Computed values

| compound | system | theory | result |
|---|---|---|---|
| WF₆/rutile SnO₂(110), hydroxylated (terminal OH: 4.7 nm⁻², bridging OH: 4.7 nm⁻²) | molecular adsorption, coverage 0.78 nm⁻² | r2SCAN+rVV10 | minimum W-O distance between adsorbate W and surface O 2.05 angstrom; shortest O-H···F hydrogen bond length, from surface H to acceptor F 1.75 angstrom; maximum adsorption-induced W–F bond length change 0.107 angstrom |
| WF₆ adsorbed on Mo(110)-(2×1)-O with 0.5 ML O in threefold hollows | molecular adsorption, coverage 0.89 nm⁻² | rev-vdW-DF2 | minimum W-O distance between adsorbate W and surface O 2.00 angstrom |